Simulation summary

With rev-vdW-DF2, we obtain for the reaction Rh(Me-amd)(CO)2* → Rh(CO)2* + Me-amd* on Rh(111) precovered with 11.4 Al per nm² (1.57 nm² cell, Me-amd: N,N'-dimethylacetamidinate) (remark: this method missed its lab check on clean surfaces' barriers; the surface itself rearranges; the layer rearranges into a higher form than its reference, and a lower one may exist; an adsorbed state may be short-lived; it may split as it lands; the layer has a lower arrangement that the search missed; the search may have missed a lower arrangement of the layer; no saddle, as the path falls straight to the products; the top lies below the separated reactants or products) an energy barrier of the proposed pathway from the adsorbed reactant of -0.08 eV.
Calculations on MoO2I2* → MoO2I* + I* on Mo(321) precovered with 7.2 CH3/nm² (1.11 nm² cell) with optB88-vdW//rev-vdW-DF2 (remark: the same calculation in rev-vdW-DF2 missed its lab check on clean surfaces' barriers; the layer rearranges into a higher form than its reference, and a lower one may exist; the search may have missed a lower arrangement of the layer; no saddle, and the path may rise further) yield an energy barrier of the proposed pathway from the adsorbed reactant of 0.80 eV and a highest energy on the proposed pathway, relative to the vapour-phase reactant of -3.01 eV.
With r²SCAN+rVV10//rev-vdW-DF2, we obtain for the reaction AlH(Me-amd)* → Al(Me-amd)* + H* on Ni(111) (Me-amd: N,N'-dimethylacetamidinate) (remark: the same calculation in rev-vdW-DF2 missed its lab check; no saddle, as the path falls straight to the products) an energy barrier of the proposed pathway from the adsorbed reactant of 0.23 eV.
With RPBE//rev-vdW-DF2, we obtain for O2(ads) → 2 O(ads) on Ru(0001) covered with 5.9 CO nm⁻² (1.02 nm² cell) (remark: an adsorbed state may be short-lived; no saddle, as the path falls straight to the products) an energy barrier of the proposed pathway from the adsorbed reactant of 0.09 eV.
With r²SCAN+rVV10//rev-vdW-DF2, we obtain for the reaction Si2H6* → 2 SiH3* on Ni/Si-terminated NiSi(111) precovered with 1.9 Me-amd per nm² (1.54 nm² cell, Me-amd: N,N'-dimethylacetamidinate) (remark: the same calculation in rev-vdW-DF2 missed its lab check on clean surfaces' barriers; an adsorbed state may be short-lived; the search may have missed a lower arrangement of the layer; the barrier may be far too high, as the top wasn't joined to the reactant; getting through the layer probably has a higher barrier; no saddle, as the path falls straight to the products) an energy barrier of the proposed pathway from the adsorbed reactant of 0.33 eV.
Calculations on the reaction Ni(Me-amd)2* → Ni(Me-amd)* + Me-amd* on Al/Ni-terminated NiAl(110) precovered with 5.5 C2H5 per nm² (1.64 nm² cell, Me-amd: N,N'-dimethylacetamidinate) with optB88-vdW//rev-vdW-DF2 (remark: the same calculation in rev-vdW-DF2 missed its lab check on clean surfaces' barriers; the layer rearranges into a lower form than its reference; the barrier may be far too high, as the path may not begin at the reactant's lowest pose; counts from the reactant's rearranged layer; the top may be too high, as its layer is in a higher form than the reactant's; the search may have missed a lower arrangement of the layer; the barrier may be far too high, as the top wasn't joined to the reactant; getting through the layer probably has a higher barrier; no saddle, as the path falls straight to the products) yield an energy barrier of the proposed pathway from the adsorbed reactant of 1.19 eV.
With optB88-vdW//rev-vdW-DF2, we obtain for the reaction Al(C2H5)2Cl* → Al(C2H5)Cl* + C2H5* on Al-terminated D0₂₃-ZrAl3(110) (remark: the same calculation in rev-vdW-DF2 missed its lab check; no saddle was found on the path) an energy barrier of the proposed pathway from the adsorbed reactant of 0.01 eV and a highest energy on the proposed pathway, relative to the vapour-phase reactant of -1.61 eV.
Calculations on the formation of SiI* and Br* from adsorbed SiBrI on (010)-oriented ScSi with Sc/Si surface termination (Miller indices for c < a < b) with r²SCAN+rVV10//rev-vdW-DF2 (remark: the same calculation in rev-vdW-DF2 missed its lab check; no saddle was found on the path; further bonds break past the saddle) yield an energy barrier of the proposed pathway from the adsorbed reactant of 0.20 eV.
With rev-vdW-DF2, we obtain for the elementary step SiBrI3* → SiBrI2* + I* on the Si-terminated ZrSi2(021) surface, axes c < a < b (remark: this method missed its lab check; an adsorbed state has a lower form, perhaps behind a barrier; no saddle, as the path falls straight to the products; the top lies below the separated reactants or products) an energy barrier of the proposed pathway from the adsorbed reactant of -0.01 eV.
Calculations on the reaction Ta(NH2)(HF)F4* → Ta(NH2)F4* + HF* on N-terminated ε-TaN(10-11) with optB88-vdW//rev-vdW-DF2 (remark: the same calculation in rev-vdW-DF2 missed its lab check; freeing the products takes more than this barrier; no saddle was found on the path; a reactant or product has no intact minimum) yield an energy barrier of the proposed pathway from the adsorbed reactant of 0.02 eV.
Calculations on O3* → O2* + O* on Ir(111) precovered with 2.9 PF3/nm² (1.03 nm² cell) with rev-vdW-DF2 (remark: this method missed its lab check on clean surfaces' barriers; a stray imaginary mode, so a lower structure may lie near; an adsorbed state may be short-lived; it may split as it lands; no saddle, as the path falls straight to the products; the top lies below the separated reactants or products) yield an energy barrier of the proposed pathway from the adsorbed reactant of -0.02 eV.
With rev-vdW-DF2, we obtain for the reaction Al(iPr-amd)I2* → Al(iPr-amd)I* + I* on Al/Cu-terminated η2-CuAl(001) (axes b < c < a) (iPr-amd: N,N'-diisopropylacetamidinate) (remark: this method missed its lab check; no saddle, as the path falls straight to the products) an energy barrier of the proposed pathway from the adsorbed reactant of 0.02 eV and a highest energy on the proposed pathway, relative to the vapour-phase reactant of -1.97 eV.